First-principles data

Formula	Symmetry	Method	Density [g/cm3]	Energy above the convex hull of competing phases [meV/atom]	E$_{coh}$ [eV/atom]
NaScTeSe	P3m1, no. 156	r2SCAN	4.38	26	4.08